First-principles data

formula, symmetry, functional, result
Cu2PbO3, "C2/c, #15", DFT (r2SCAN), spin polarisation of a current along its best direction 0.0 %; largest altermagnetic splitting 0.00 eV; mean altermagnetic splitting 0.000 eV; lead of the best altermagnetic order over the best other -12.2 meV per magnetic atom
CrLi2F6, "P42/mnm, #136", r2SCAN+U, spin polarisation of a current along its best direction 0.0 %; largest altermagnetic splitting 0.00 eV; mean altermagnetic splitting 0.000 eV; lead of the best altermagnetic order over the best other -0.7 meV per magnetic atom
CuP2O6, "C2/c, #15", DFT (r2SCAN), spin polarisation of a current along its best direction 0.0 %; largest altermagnetic splitting 0.00 eV; mean altermagnetic splitting 0.000 eV; lead of the best altermagnetic order over the best other -0.2 meV per magnetic atom
TcO5S, "C2/c, #15", DFT (r2SCAN), spin polarisation of a current along its best direction 0.0 %; largest altermagnetic splitting 0.00 eV; mean altermagnetic splitting 0.000 eV; lead of the best altermagnetic order over the best other -11.1 meV per magnetic atom
VFe2O5, "Cmc21, #36", r2SCAN+U, spin polarisation of a current along its best direction 0.0 %; largest altermagnetic splitting 0.00 eV; mean altermagnetic splitting 0.000 eV; lead of the best altermagnetic order over the best other -54.4 meV per magnetic atom
CoCaOS, "P63mc, #186", DFT (r2SCAN), spin polarisation of a current along its best direction 0.0 %; largest altermagnetic splitting 0.00 eV; mean altermagnetic splitting 0.000 eV; lead of the best altermagnetic order over the best other -28.4 meV per magnetic atom
GaCoDy3S7, "P63, #173", DFT (r2SCAN), spin polarisation of a current along its best direction 0.0 %; largest altermagnetic splitting 0.00 eV; mean altermagnetic splitting 0.000 eV; lead of the best altermagnetic order over the best other -5.6 meV per magnetic atom
K2NiCoF6, P4/mmm, r2SCAN+U, spin polarisation of a current along its best direction 0.0 %; largest altermagnetic splitting 0.00 eV; mean altermagnetic splitting 0.000 eV